DFT results

According to r²SCAN, Mg4Pt4Si3 (C2/c, #15) has a product of resistivity and electron mean free path along the least favourable axis of 49.2 ×10⁻¹⁶ Ω m².

At the r²SCAN level, Er2Ni12As7 (P-6) shows a product of resistivity and electron mean free path along the least favourable axis of 51.2 ×10⁻¹⁶ Ω m².

At the r²SCAN level, Sc5HfIn4 (P4/mmm) shows a product of resistivity and electron mean free path along the least favourable axis of 218 ×10⁻¹⁶ Ω m².

According to r²SCAN, CaNi2Cu3 (P6/mmm, #191) has a product of resistivity and electron mean free path along the least favourable axis of 13.0 ×10⁻¹⁶ Ω m².

At the r²SCAN level, Nb4W3Mn (P4/mmm) shows a product of resistivity and electron mean free path along the least favourable axis of 21.7 ×10⁻¹⁶ Ω m².

According to r²SCAN+rVV10, Ga2BiAs (R3m) has a product of resistivity and electron mean free path along the least favourable axis of 811 ×10⁻¹⁶ Ω m².

At the r²SCAN level, CoNi5 (P4/mmm, #123) shows a product of resistivity and electron mean free path along the least favourable axis of 8.41 ×10⁻¹⁶ Ω m² and a degree of spin polarization of the current of 46 %.

At the r²SCAN level, Y3Ir2PtIn3 (P-62m, #189) shows a product of resistivity and electron mean free path along the least favourable axis of 25.6 ×10⁻¹⁶ Ω m².